DFT results

orthorhombic CaGe (space group Cmcm, orthorhombic)
functional: HSE06
volume: 24.9 Å³ per atom

WNb3C4 (space group P-6m2)
functional: r2SCAN
volume: 11.3 Å³ per atom

tetragonal NiSc2Mg2 (space group I4/mmm, tetragonal), -1% biaxial strain parallel to (001)
functional: MACE-MPA-0 (machine-learned potential)
remark: without LO-TO splitting
highest zone-center phonon: 239 cm⁻¹

trigonal Au2ScYGe2 (space group P3m1, trigonal)
functional: MACE-MPA-0 (machine-learned potential)
remark: without LO-TO splitting
highest zone-center phonon: 199 cm⁻¹